* Al8Pt7Ru [Pm-3m, #221]: LAK (remark: doubtful) density of states N(E) averaged over approximately EF ± 0.4 eV 0.374 states/eV per atom, mixing energy relative to RuAl and PtAl in the Pm-3m structure -22.96 meV atom⁻¹
* Al5NbTi2 [I4/mmm, #139]: PBEsol (remark: without LO-TO splitting) highest phonon wavenumber at q = 0 (without LO–TO splitting) 339 cm⁻¹